DFT (PBE) gives ordered CuIn0.25Ga0.75O2 in P-3m1, no. 164 (biaxially strained by -3% in the (0001) plane) a cell volume per atom of 11.6 Å^3/atom.
DFT (PBEsol) predicts that the Cu-Ag-In-Sn compound CuAgInSn in P3m1, no. 156 (biaxially strained by +1% in the (10-10) plane) has a cell volume per atom of 20.9 Å^3/atom.